Simulation summary

PbNi(BO3)2 [R-3], start: r²SCAN | G₀W₀@r²SCAN | r2SCAN+G0W0 band gap 2.67 eV | G0W0/r2SCAN lowest spin-allowed direct bandgap 2.76 eV | CBM spin splitting (G0W0, r²SCAN starting point) 0.00 eV | valence band edge spin splitting (G0W0 on r2SCAN) 0.00 eV
ZrTi2Ge(001) [#63] | the study of adsorption in HSE06 (starting from r²SCAN's structures) | HSE06 adsorption energy of H -1.396 eV
In(IO3)2(OH)·H2O [#2] | DD-r²SCANH with spin-orbit coupling | calculated band-gap energy 6.28 eV
ZrNbN [P4/nmm] | r2SCAN | net magnetic moment μ 0.00 Bohr magnetons per atom
AgZn2InTe4 [#121], neutral missing Te atom (V_Te), Te-rich | r²SCAN+rVV10 | formation enthalpy 2.37 eV
Cu2MgSnS4(123) [#82] | r2SCAN (remark: may be polar) | surface energy per unit area 0.58 J/m^2
SrLaFeSnO6 [Pc] | r²SCAN+U | calculated lowest direct bandgap 2.80 eV
ordered Zr0.8Ti0.2N [#87] | r2SCAN | modulus of rigidity (G) 159 GPa | Young's modulus 396 GPa
Ag16CdB15Se32 [#82] | r²SCANh | ρ_calc 6.04 g/cm^3 | energy relative to competing phases 65 meV per atom
Cs12Ir3VF28(211) [#71] | r2SCAN (remark: may be polar) | surface energy per unit area 0.24 J/m^2
K2Pt(IO3)6 [R-3] | HSE06 | calculated lowest direct bandgap 4.08 eV
Zr4Co7Ge6 [#229] | r2SCAN | formation energy from the elements -0.54 eV atom⁻¹
Zr8In [#63] | r²SCAN+rVV10 | ρ_calc 6.79 g/cm^3 | energy relative to competing phases 67 meV per atom | cohesive energy 5.68 eV atom⁻¹ | D(EF) 0.80 per eV per atom
Sr8GaAl11O24Se2(121) [#81] | r2SCAN | surface energy per unit area 1.31 J/m^2
Fe4Al3 [I4/mmm] | r2SCAN | Wulff shape elongation 1 | degree of flatness of the equilibrium particle shape 1.29 | percentage area of the main crystallographic form in the equilibrium habit 42 % | Wulff-shape surface energy Σγ_hkl A_hkl/ΣA_hkl 1.70 J/m^2 | E_f of a 5 nm nanoparticle -0.013 eV atom⁻¹
SmRh [#221] | r2SCAN | H adsorption energy (r2SCAN) -0.97 eV | S adsorption energy (r2SCAN) -2.684 eV | E_ads(H) − E_ads(S) (r2SCAN) 1.72 eV